Task: estimate the r2SCAN+rVV10 result for the reaction O-H* + Ge(OEt)4 → O-Ge(OEt)3* + EtOH (first ligand exchange) on α-cristobalite SiO2(101) with 4.9 single silanols per nm² (1.63 nm² cell).
Answer: highest occupied level of the slab relative to the vacuum level before the reaction -8.31 eV, pre-reaction slab LUMO (vs. vacuum) -1.60 eV and out-of-plane dipole moment change per cell from the starting surface to the transition state (outward positive) 0.44 e Å

Q: What does r2SCAN+rVV10 give for the reaction Si-H* + AlCl3 → Si-Cl* + AlHCl2 (ligand's swap with surface hydrogen) on dimerized silicon (100)-(2×1) with one Si–H bond per dimer atom (1.18 nm² cell) (remark: its k-points omit Γ, so the gap may be too wide)?
A: The highest occupied level of the slab relative to the vacuum level before the reaction is -5.25 eV, the pre-reaction slab LUMO (vs. vacuum) is -3.56 eV and the highest occupied level of the slab relative to the vacuum level after the reaction and removal of any gaseous product is -5.45 eV.